gaseous GaS, name: gallium monosulfide | binary-encounter-Bethe (BEB) theory on G0W0 levels//ωB97X-D3(BJ) (remark: not checked against measurements) | total electron-impact ionization cross section at 10 eV 0.218 Å² | total electron-impact ionization cross section at 12 eV 1.19 Å² | total electron-impact ionization cross section at 15 eV 2.65 Å² | total electron-impact ionization cross section at 20 eV 4.49 Å² | total electron-impact ionization cross section at 30 eV 6.54 Å² | total electron-impact ionization cross section at 50 eV 7.75 Å²
gaseous AsHF, name: fluorohydridoarsenic | binary-encounter-Bethe (BEB) theory on G0W0 levels//ωB97X-D3(BJ) (remark: not checked against measurements) | total electron-impact ionization cross section at 10 eV 0.0603 Å² | total electron-impact ionization cross section at 12 eV 0.287 Å² | total electron-impact ionization cross section at 15 eV 0.832 Å² | total electron-impact ionization cross section at 20 eV 1.93 Å² | total electron-impact ionization cross section at 30 eV 3.57 Å² | total electron-impact ionization cross section at 50 eV 4.88 Å²
gaseous IrMeCl2, name: dichloro(methyl)iridium | binary-encounter-Bethe (BEB) theory on G0W0 levels//ωB97X-D3(BJ) (remark: not checked against measurements) | total electron-impact ionization cross section at 10 eV 0.0937 Å² | total electron-impact ionization cross section at 12 eV 0.747 Å² | total electron-impact ionization cross section at 15 eV 2.87 Å² | total electron-impact ionization cross section at 20 eV 6.88 Å² | total electron-impact ionization cross section at 30 eV 12.0 Å² | total electron-impact ionization cross section at 50 eV 15.9 Å²
gaseous SeH(NEt2), name: (diethylamido)hydridoselenium | binary-encounter-Bethe (BEB) theory on G0W0 levels//ωB97X-D3(BJ) (remark: not checked against measurements) | total electron-impact ionization cross section at 10 eV 0.403 Å² | total electron-impact ionization cross section at 12 eV 1.22 Å² | total electron-impact ionization cross section at 15 eV 3.31 Å² | total electron-impact ionization cross section at 20 eV 7.64 Å² | total electron-impact ionization cross section at 30 eV 13.8 Å² | total electron-impact ionization cross section at 50 eV 18.4 Å²
gaseous AlH2(iPr), name: dihydrido(isopropyl)aluminium | binary-encounter-Bethe (BEB) theory on G0W0 levels//ωB97X-D3(BJ) (remark: not checked against measurements) | total electron-impact ionization cross section at 10 eV 0.0472 Å² | total electron-impact ionization cross section at 12 eV 0.497 Å² | total electron-impact ionization cross section at 15 eV 2.09 Å² | total electron-impact ionization cross section at 20 eV 5.42 Å² | total electron-impact ionization cross section at 30 eV 9.81 Å² | total electron-impact ionization cross section at 50 eV 12.9 Å²
gaseous GeMeBr, name: bromo(methyl)germanium | binary-encounter-Bethe (BEB) theory on G0W0 levels//ωB97X-D3(BJ) (remark: not checked against measurements) | total electron-impact ionization cross section at 10 eV 0.205 Å² | total electron-impact ionization cross section at 12 eV 1.08 Å² | total electron-impact ionization cross section at 15 eV 2.92 Å² | total electron-impact ionization cross section at 20 eV 5.87 Å² | total electron-impact ionization cross section at 30 eV 9.42 Å² | total electron-impact ionization cross section at 50 eV 11.6 Å²
gaseous SnH3(SH), name: trihydrido(sulfanyl)tin | binary-encounter-Bethe (BEB) theory on G0W0 levels//ωB97X-D3(BJ) (remark: not checked against measurements) | total electron-impact ionization cross section at 10 eV 0.0433 Å² | total electron-impact ionization cross section at 12 eV 0.536 Å² | total electron-impact ionization cross section at 15 eV 2.21 Å² | total electron-impact ionization cross section at 20 eV 4.83 Å² | total electron-impact ionization cross section at 30 eV 7.99 Å² | total electron-impact ionization cross section at 50 eV 9.75 Å²
gaseous ZrEt4, name: tetraethylzirconium | binary-encounter-Bethe (BEB) theory on Hartree-Fock orbitals with an ωB97M-V threshold (remark: not checked against measurements) | total electron-impact ionization cross section at 10 eV 1.02 Å² | total electron-impact ionization cross section at 12 eV 2.50 Å²
gaseous PtOBr2, name: dibromooxoplatinum | binary-encounter-Bethe (BEB) theory on G0W0 levels//ωB97X-D3(BJ) (remark: not checked against measurements; a ground state's spin is unsure) | total electron-impact ionization cross section at 10 eV 0.00439 Å² | total electron-impact ionization cross section at 12 eV 0.652 Å² | total electron-impact ionization cross section at 15 eV 2.82 Å² | total electron-impact ionization cross section at 20 eV 6.48 Å² | total electron-impact ionization cross section at 30 eV 11.2 Å² | total electron-impact ionization cross section at 50 eV 14.8 Å²
gaseous RuOF, name: fluorooxoruthenium | binary-encounter-Bethe (BEB) theory on G0W0 levels//ωB97X-D3(BJ) (remark: not checked against measurements; a ground state's spin is unsure) | total electron-impact ionization cross section at 10 eV 0.0830 Å² | total electron-impact ionization cross section at 12 eV 0.485 Å² | total electron-impact ionization cross section at 15 eV 1.21 Å² | total electron-impact ionization cross section at 20 eV 2.89 Å² | total electron-impact ionization cross section at 30 eV 5.24 Å² | total electron-impact ionization cross section at 50 eV 7.39 Å²
gaseous dmae, name: 2-dimethylaminoethoxyl radical | binary-encounter-Bethe (BEB) theory on G0W0 levels//ωB97X-D3(BJ) (remark: not checked against measurements) | total electron-impact ionization cross section at 10 eV 0.196 Å² | total electron-impact ionization cross section at 12 eV 0.661 Å² | total electron-impact ionization cross section at 15 eV 1.82 Å² | total electron-impact ionization cross section at 20 eV 5.05 Å² | total electron-impact ionization cross section at 30 eV 10.1 Å² | total electron-impact ionization cross section at 50 eV 14.5 Å²
gaseous Fe(O2CH)2, name: bis(formato)iron | binary-encounter-Bethe (BEB) theory on G0W0 levels//ωB97X-D3(BJ) (remark: not checked against measurements) | total electron-impact ionization cross section at 10 eV 0.0109 Å² | total electron-impact ionization cross section at 12 eV 0.117 Å² | total electron-impact ionization cross section at 15 eV 1.08 Å² | total electron-impact ionization cross section at 20 eV 3.32 Å² | total electron-impact ionization cross section at 30 eV 7.27 Å² | total electron-impact ionization cross section at 50 eV 11.3 Å²
gaseous MoOS, name: oxosulfidomolybdenum | binary-encounter-Bethe (BEB) theory on G0W0 levels//ωB97X-D3(BJ) (remark: not checked against measurements) | total electron-impact ionization cross section at 10 eV 0.303 Å² | total electron-impact ionization cross section at 12 eV 1.31 Å² | total electron-impact ionization cross section at 15 eV 3.10 Å² | total electron-impact ionization cross section at 20 eV 5.67 Å² | total electron-impact ionization cross section at 30 eV 8.81 Å² | total electron-impact ionization cross section at 50 eV 11.0 Å²
gaseous Si2H4, name: disilene | binary-encounter-Bethe (BEB) theory on G0W0 levels//ωB97X-D3(BJ) (remark: not checked against measurements) | total electron-impact ionization cross section at 10 eV 0.825 Å² | total electron-impact ionization cross section at 12 eV 1.56 Å² | total electron-impact ionization cross section at 15 eV 3.12 Å² | total electron-impact ionization cross section at 20 eV 5.55 Å² | total electron-impact ionization cross section at 30 eV 8.38 Å² | total electron-impact ionization cross section at 50 eV 9.67 Å²
gaseous MoH2, name: molybdenum dihydride | binary-encounter-Bethe (BEB) theory on G0W0 levels//ωB97X-D3(BJ) (remark: not checked against measurements) | total electron-impact ionization cross section at 10 eV 0.393 Å² | total electron-impact ionization cross section at 12 eV 1.32 Å² | total electron-impact ionization cross section at 15 eV 2.85 Å² | total electron-impact ionization cross section at 20 eV 4.71 Å² | total electron-impact ionization cross section at 30 eV 6.62 Å² | total electron-impact ionization cross section at 50 eV 7.67 Å²
gaseous ReOF, name: fluorooxorhenium | binary-encounter-Bethe (BEB) theory on G0W0 levels//ωB97X-D3(BJ) (remark: not checked against measurements) | total electron-impact ionization cross section at 10 eV 0.160 Å² | total electron-impact ionization cross section at 12 eV 0.614 Å² | total electron-impact ionization cross section at 15 eV 1.39 Å² | total electron-impact ionization cross section at 20 eV 3.04 Å² | total electron-impact ionization cross section at 30 eV 5.35 Å² | total electron-impact ionization cross section at 50 eV 7.32 Å²
gaseous SnEt3Cl, name: chlorotriethyltin | binary-encounter-Bethe (BEB) theory on G0W0 levels//ωB97X-D3(BJ) (remark: not checked against measurements) | total electron-impact ionization cross section at 10 eV 0.0836 Å² | total electron-impact ionization cross section at 12 eV 0.974 Å² | total electron-impact ionization cross section at 15 eV 3.91 Å² | total electron-impact ionization cross section at 20 eV 10.2 Å² | total electron-impact ionization cross section at 30 eV 18.8 Å² | total electron-impact ionization cross section at 50 eV 25.2 Å²
gaseous V(O)H2, name: dihydridooxovanadium | binary-encounter-Bethe (BEB) theory on Hartree-Fock orbitals with an ωB97M-V threshold (remark: not checked against measurements; its ionization threshold is unsure) | total electron-impact ionization cross section at 10 eV 0.0123 Å² | total electron-impact ionization cross section at 12 eV 0.109 Å² | total electron-impact ionization cross section at 15 eV 0.801 Å² | total electron-impact ionization cross section at 20 eV 2.21 Å²